Computed values

[PET-OMat-S (machine-learned potential)] Ni₃Ge [P6₃/mmc], +2.4% axial strain in the [11̄00] direction: lowest optical phonon at the zone centre (negative if imaginary) = 29.80 cm⁻¹
[HSE06] Ag₂TlGaO₄ [P3̄m1]: lowest optical phonon at the zone centre (negative if imaginary) = 23.67 cm⁻¹
[PBEsol] CdZnSe₂ [Cm]: lowest optical phonon at the zone centre (negative if imaginary) = 36.31 cm⁻¹
[PBEsol] TaNi5 [F-43m], +2.4% uniaxial strain along [111], other dimensions held: lowest optical phonon at the zone centre (negative if imaginary) = 91.78 cm⁻¹